sapphire (alumina), complex of Si substituting for Al and Mg substituting for Al, charge +1, spin 1/2, about C1 symmetry, nucleus: Al with 6 O at 1.85 to 1.95 Å, 1.94 Å from the atom with the most spin by HSE06 (remark: the isotropic part lacks core polarization) -> aluminum-27 A-tensor principal value closest to zero -13.0 MHz, intermediate-magnitude principal component of A(²⁷Al) -15.8 MHz, ²⁷Al principal hyperfine constant Aii (largest in magnitude) -15.9 MHz
AlN (P63mc) with Sc on 2.78% of the Al sites (1.3×10²¹ cm⁻³), periodic array of neutral dopants, at the undoped r2SCAN lattice, no spin-orbit coupling by TASK on r2SCAN geometries (remark: not checked against measurements) -> ratio of doped to pristine conduction band velocity where EF would lie with one electron per dopant, corrected for the array's zone folding 0.90, unfolded conduction-band spectral weight at the Fermi level expected for one electron per dopant 63 %, site-projected CB weight on Sc (at the filling level for 1 electron/dopant) 16 %, contribution of the replaced host atom to the conduction band before doping, at the Fermi level for one electron per dopant 1.7 %
an SnS-type monolayer of PbSnSeTe (Sn and Se above, Pb and Te below), in a form with the polar displacement along the diagonal, on its own relaxed lattice by PBEsol (remark: not checked against measurements) -> energy referenced to the polar state 7.30 meV per 4-atom cell
N2TaTi [I4_1/amd], single additional Sn atom, ordered alloy, N-site substitution by the kick-out mechanism by r2SCAN -> Bader charge on Sn -0.78 e, atomic magnetic moment of tin 0 μB, Ω_rel 33.5 Å³, minimum Sn-Ti distance 2.43 Å, minimum Sn-Ta distance 2.52 Å, minimum Sn-N distance 2.57 Å
hexagonal lanthanum oxide, Sc substituting for La, charge +1, spin 1/2, about Cs symmetry, nucleus: La with 7 O at 2.33 to 2.77 Å, 2.77 Å from the atom with the most spin, mean of 2 alike by DD-PBE0 on HSE06 geometries -> net spin within the atom's Voronoi cell -0.005 electrons
Al(C2H5)3 adsorbed on Al/Co-terminated CoAl(110) precovered with 17.6 Co per nm², 0.91 nm² cell by optB88-vdW//rev-vdW-DF2 (remark: the same calculation in rev-vdW-DF2 missed its lab check on clean surfaces; an adsorbed state may be short-lived; it may split as it lands) -> adsorption energy (negative values indicate binding) -2.01 eV
H_i defect in amorphous In-Sb oxide, cation ratio In:Sb = 5:1, averaged across sites by HISS (remark: a learned potential made the glass; not checked against measurements; only 4 of 12 sites gave a value; a larger cell would probably lower r2SCAN's barrier at most sites) -> lowest elementary-step barrier for H leaving a metal to become a hydroxyl, charge -1 0.92 eV
C-type dysprosium oxide, interstitial Pt by r2SCAN (remark: the spin is unsure; a lower state may be missing; 4f moments left out) -> no. of unpaired electrons for defect charge +4 0.0, no. of unpaired electrons for defect charge +3 1, no. of unpaired electrons for defect charge +2 0.0, no. of unpaired electrons for defect charge 0 0.0, no. of unpaired electrons for defect charge -2 0.0, Pt local moment for q = +3 (PAW sphere) 0.49 μB
Si0.5Ge0.5(100) with Si–OH and Ge–H on every dimer, alternating between the two sides of the row, etch step (*Ge)2(*GeH)Si(OH) + HF(g) + H2O(g) → (*Ge)(*GeH)SiF(OH) + *GeH + H2O(g) (HF breaking the Si-Ge back bond, with H2O as the proton's relay), central Si with r(Si–O) = 1.66 Å and r(Si–Ge) = 2.39, 2.39, 2.46 Å before reaction, scissile bond 2.39 Å, A_cell = 1.22 nm² by r2SCAN+rVV10 (remark: not checked against measurements; a better way to the gas may need less; one random arrangement of the alloy) -> desorption energy of the gas-phase product 0.60 eV
gas-phase ion-pair formation e⁻ + PtCl2(cod) → PtCl(cod)⁺ + Cl⁻ + e⁻, cod: 1,5-cyclooctadiene by B2GP-PLYP-D3(BJ)//ωB97X-D3(BJ) (remark: not checked against measurements) -> Eth (thermochemical, 0 K) 6.82 eV
TiAl3 (titanium trialuminide) [I4/mmm], interstitial Ar (Ar_i) diffusion, stable configuration: substitutional Ar on the Al sublattice plus the ejected Al atom by RPBE on rescaled r2SCAN geometries (remark: not checked against measurements; the lowest interstitial has a host atom off its site, which may take a high barrier to reach; in the undisturbed crystal it would dissolve less, bind to vacancies much more strongly and perhaps move faster; reaching this path from the most stable site may cost more) -> classical energy barrier to three-dimensional migration (no ZPE) 1.74 eV, 3D diffusion barrier with r2SCAN zero-point correction 1.75 eV
monoclinic HfO2 [P21/c], C on O's site next to Si on Hf's site, on the O site with 4 Hf neighbours at a mean 2.20 Å, net spin 0 μB at charge +2 and 1 μB at charge +1, in a metastable form at charge +2 by HISS (remark: it has rearranged away from the named sites; one charge is never the lowest (negative U)) -> ΔQ in the one-dimensional configuration coordinate diagram (+2/+1) 2.82 amu^½ Å, largest single-atom relaxation between charge states +2 and +1 0.15 Å
decomposition of surface-bound MoO2F2 to surface-bound MoOF2 and O on Mo(110) with 10.7 coadsorbed F atoms per nm², slab cell with a surface area of 1.12 nm² by harmonic transition-state theory on RPBE//rev-vdW-DF2 (remark: the layer rearranges into a higher form than its reference, and a lower one may exist; the layer has a lower arrangement that the search missed; only an estimate, as no saddle converged; may be too fast, as any rise to the separated fragments isn't counted) -> log10(kf/s⁻¹) at 200 °C 11.3, log10(kf/s⁻¹) at 300 °C 11.6, log10(kf/s⁻¹) at 400 °C 11.7
β-gallium oxide [C2/m], complex of a Ga vacancy and Sn substituting for Ga, charge 0, spin 1, on the Ga site with 4 O at a mean 1.84 Å and the Ga site with 4 O at a mean 1.84 Å, about C2h symmetry, nucleus: Ga with 4 O at 1.83 to 1.88 Å, 3.27 Å from the atom with the most spin, mean of 4 alike by PBEsol on HSE06 geometries -> ⁶⁹Ga quadrupolar coupling constant CQ 14.9 MHz, net spin within the atom's Voronoi cell -0.001 electrons
atomic Si on the N-terminated ε-TaN(10-11) surface, 1.2 Si/nm², most stable site by RPBE on rescaled rev-vdW-DF2 geometries (remark: the same calculation in rev-vdW-DF2 missed its lab check on pure metals) -> E_ads(Si) with μ_Si from bulk Si, negative if exothermic -0.28 eV
amorphous In-Ga oxide (In:Ga = 1:5), Ga atom (neighbours O at 1.89, 1.90, 1.94, 2.03, 2.14 and 2.35 Å; nearest metal Ga at 2.84 Å; 2.49 Å from the defect) at interstitial H (charge +1; as a hydroxyl; nearest metals Ga at 2.3 Å, Ga at 2.5 Å, Ga at 2.5 Å, Ga at 2.7 Å and Ga at 3.2 Å) by r2SCAN (remark: such values missed their lab check; a learned potential made the glass) -> ⁷¹Ga QCC (C_Q) -25.9 MHz, EFG asymmetry parameter η 0.42
zinc blende Zn0.67Mg0.33O with Si on 2.08% of the cation sites and compensating vacancies on 2.08% of the cation sites, stress-free, one quasi-random Zn30Mg16SiO48 cell by r2SCAN (remark: not checked against measurements) -> unit-cell parameter a 4.550 Å
wurtzite gallium nitride [P6_3mc], complex of Sc substituting for Ga and Fe substituting for Ga, charge 0, spin 5/2, about C1 symmetry, nucleus: Ga with 4 N at 1.94 to 1.96 Å, 3.2 Å from the atom with the most spin by PBEsol on HSE06 geometries -> ⁶⁹Ga quadrupolar coupling constant CQ -5.28 MHz, net spin within the atom's Voronoi cell 0.015 electrons
hexagonal boron nitride, complex of C substituting for N and C substituting for B, at the measured lattice, charge +1, spin 1/2, about C2v symmetry, nucleus: B with 3 N at 1.43 to 1.51 Å, 2.85 Å from the atom with the most spin, mean of 2 alike by r2SCAN on HSE06 geometries (remark: in a test radical the isotropic part was over 25% off the all-electron value) -> isotropic component of the boron-11 hyperfine interaction -3.68 MHz, b(¹¹B) (A∥ = a + 2b) -0.27 MHz
Si-N bond breaking by OH⁻(aq) in SiCN modeled as a SiF3-N(CH3)2 cluster, microsolvated by 3 extra waters, 1 mol/L etchant, associative route by ωB97M-V/C-PCM//B3LYP-D4 (remark: this method missed its lab check; the change with temperature is unreliable; ωB97M-V's Si-N barriers are far below those from measured etch rates) -> decadic logarithm of the Eyring–Polanyi rate per bond in s⁻¹ at 80 °C with etchant at 1 mol dm⁻³ 4.5
cleavage of one Al–N(CH3)2 bond in adsorbed Al(N(CH3)2)3 to give Al(N(CH3)2)2* + N(CH3)2* on the mixed-terminated (Al/Sc) Al3Sc(111) slab precovered by 6.9 Cl atoms per nm², slab cell with a surface area of 2.03 nm² by optB88-vdW//rev-vdW-DF2 (remark: the same calculation in rev-vdW-DF2 missed its lab check on clean surfaces' barriers) -> ETS relative to the gas-phase reactant -0.78 eV, transition-state energy relative to that on the clean surface, both referenced to the gas phase 0.82 eV
YAG (YAG), Ba substituting for Y by r2SCAN -> dNN(Ba–O) at q = 0 2.46 Å, off-center displacement of Ba (charge state 0) 0.04 Å, dNN(Ba–O) at q = -1 2.52 Å, off-center displacement of Ba (charge state -1) 0.01 Å
reaction Co(tmeda)* + O* → Co(CH3N(CH3)CH2CHN(CH3)CH3)* + OH* on Co(0001), tmeda: tetramethylethylenediamine by harmonic transition-state theory on optB88-vdW//rev-vdW-DF2 (remark: the same calculation in rev-vdW-DF2 missed its lab check on barriers) -> base-10 logarithm of the per-site forward rate constant in s⁻¹ at 200 °C and unit coverages -5.3, base-10 logarithm of the per-site forward rate constant in s⁻¹ at 300 °C and unit coverages -2.1, base-10 logarithm of the per-site forward rate constant in s⁻¹ at 400 °C and unit coverages 0.1, log10 of the site-normalized backward rate constant in s⁻¹ at unit coverages, 300 °C 4.9
CH2OH adsorbed on Rh(111) precovered with 11.9 F per nm², 1.01 nm² cell by r2SCAN+rVV10//rev-vdW-DF2 (remark: the same calculation in rev-vdW-DF2 missed its lab check on clean surfaces; includes a transfer of charge that depends on the cell, and is probably overstated; the slab's lower magnetic state isn't used; it binds differently on the clean surface) -> coverage-induced change in adsorption energy from the clean surface (positive if weaker) -0.83 eV